BEEF-vdW run on MgSbO2F (P21/m), +2% uniaxial strain along [001] finished: strain energy = 1.134 meV/atom, tension-positive uniaxial stress = 1.312 GPa